Calculated properties

Ti on Ir's site in amorphous Ir45Ta55 (mean over sites) was studied in RPBE on r2SCAN geometries (remark: not checked against measurements; a learned potential made the glass; only 1 site gave a value; sites were chosen for an easy hop of the host's atom), where its defect-pair binding energy with a neighbouring V_Ir (positive: attractive, negative: repulsive) equals -0.25 eV.
amorphous Ir45Ta55 with one Ir atom replaced by P (mean over sites) was studied in RPBE on r2SCAN geometries (remark: not checked against measurements; a learned potential made the glass; only 1 site gave a value; sites were chosen for an easy hop of the host's atom), where its defect-pair binding energy with a neighbouring V_Ir (positive: attractive, negative: repulsive) equals 0.27 eV and its vacancy exchange barrier with a neighboring Ir vacancy equals 0.11 eV.